Calculated properties

At the DFT-r2SCAN level, the niobium cobalt phosphide NbCoP in Pnma shows a heat of formation of -0.88 eV atom⁻¹. According to DFT-r2SCAN, Ni2BaGe2O8 in P-1 has a heat of formation of -1.75 eV atom⁻¹. According to DFT-HSE06, Na4Li(SO4)2F in I-4 has a heat of formation of -2.00 eV atom⁻¹. According to r²SCAN+rVV10, lithium holmium tetrafluoride in P4/nbm has a heat of formation of -4.12 eV atom⁻¹. At the r²SCAN+U level, Lu2Cr3O12 in R32 shows a heat of formation of -2.36 eV atom⁻¹. According to r²SCAN+rVV10, LiLu5Se8 in Cm has a heat of formation of -2.00 eV atom⁻¹. At the r²SCAN+rVV10 level, the aluminum hafnium sulfide Al2Hf5S12 in P-3m1 shows a heat of formation of -1.64 eV atom⁻¹. At the DFT-PBE level, V6Pd intermetallic in Cmmm shows a heat of formation of 0.06 eV atom⁻¹. At the DFT-r2SCAN level, orthorhombic lanthanum dititanate in Cmc2_1 shows a heat of formation of -3.63 eV atom⁻¹. At the r²SCAN+rVV10 level, Eu2PO4Cl in R3m shows a heat of formation of -2.99 eV atom⁻¹. At the DFT-PBE level, CsKSe in R-3m shows a heat of formation of -1.08 eV atom⁻¹. At the DFT-PBE level, CsK2Bi intermetallic in Fm-3m shows a heat of formation of -0.37 eV atom⁻¹. According to DFT-HSE06, CdLaPO in R-3m has a heat of formation of -1.90 eV atom⁻¹. At the DFT-r2SCAN level, Sr3Cu2Fe2O5Se2 in I4/mmm shows a heat of formation of -1.93 eV atom⁻¹. At the DFT-PBE level, the calcium cadmium germanide CaCdGe in P6_3mc shows a heat of formation of -0.48 eV atom⁻¹. At the r²SCAN+rVV10 level, cesium lead tribromide in P4/mbm shows a heat of formation of -1.47 eV atom⁻¹.